Task: estimate the revTPSS result for CuNiGe4 in R-3m (remark: doubtful: it includes the strain energy of another functional's geometry).
Answer: formation energy per atom -0.08 eV atom⁻¹

Q: What does HSE06 give for ordered NaInSe$_{1.5}$Te$_{0.5}$ in C2, monoclinic?
A: The formation energy per atom is -0.89 eV atom⁻¹.

Task: estimate the r2SCAN result for MoCr$_{3}$W$_{2}$ in Amm2, orthorhombic.
Answer: formation energy per atom 0.21 eV atom⁻¹

Q: What does r²SCAN+rVV10 give for PdMn$_{2}$Ge in P4/mmm, tetragonal?
A: The formation energy per atom is -0.32 eV atom⁻¹.

Q: What does LAK give for Al$_{2}$CuPS$_{2}$ in I-4m2, tetragonal (remark: doubtful: it includes the strain energy of another functional's geometry)?
A: The formation energy per atom is -0.93 eV atom⁻¹.

Q: What does r²SCAN+D3(BJ) give for CdTa$_{2}$Cl$_{6}$ in C2/m, monoclinic?
A: The formation energy per atom is -1.23 eV atom⁻¹.

Task: estimate the r2SCAN result for AuAgW$_{10}$ in C2/m, monoclinic.
Answer: formation energy per atom 0.38 eV atom⁻¹

Task: estimate the PET-OMat-S (machine-learned potential) result for WTi in Imma, orthorhombic.
Answer: formation energy per atom -0.02 eV atom⁻¹

Q: What does PET-OMAD-S (machine-learned potential) give for TaAg2In in F-43m?
A: The formation energy per atom is 0.38 eV atom⁻¹.

Q: What does r²SCAN+SOC give for Mo3Ag in P2/m?
A: The formation energy per atom is 0.40 eV atom⁻¹.

Task: estimate the PBEsol result for GaV$_{2}$Ta in P4/mmm, tetragonal.
Answer: formation energy per atom -0.18 eV atom⁻¹

Q: What does LDA give for Cd6MgSe3Te4 in R3m (remark: doubtful: it includes the strain energy of another functional's geometry)?
A: The formation energy per atom is -0.48 eV atom⁻¹.

Q: What does SOGGA give for ZnRh$_{2}$Ge in Fm-3m, cubic?
A: The formation energy per atom is -0.55 eV atom⁻¹.

Q: What does SevenNet-l3i5 (machine-learned potential) give for Ga$_{3}$MoNbTi$_{3}$ in P4mm, tetragonal (remark: doubtful: it relaxed to a cell whose proportions differ from the given one's by over 8%)?
A: The formation energy per atom is -0.30 eV atom⁻¹.

Q: What does r²SCAN+SOC give for ordered Sr$_{0.5}$Ca$_{1.5}$Cu in P4mm, tetragonal?
A: The formation energy per atom is 0.02 eV atom⁻¹.

Q: What does HSE06 give for TiAl3-type Pd3In in I4/mmm (remark: doubtful: it includes the strain energy of another functional's geometry)?
A: The formation energy per atom is -0.64 eV atom⁻¹.